First-principles data

PBE0@PBE run on low cristobalite (SiO2), neutral vacancy on the Si sublattice, 24-atom supercell finished: theoretical max. energy gap near EF = 3.788 eV, theoretical occupied-unoccupied gap = 2.516 eV, total spin moment per cell = 4 Bohr magnetons, largest atomic spin magnetic moment = 0.561 Bohr magnetons [experimental value: undoped SiO2 (amorphous): band gap = 8.9 eV (approximate)]
GGA-PBE run on ordered Sn0.75Si0.25O2 (#148) finished: a-axis length = 6.964 Å, cell length c = 8.895 Å, density = 6.830 g cm⁻³, average nearest-neighbor distance ⟨dNN⟩ = 1.924 Å, mean nearest-neighbour (NN) distance of tin for a coordination number of 6 = 2.109 Å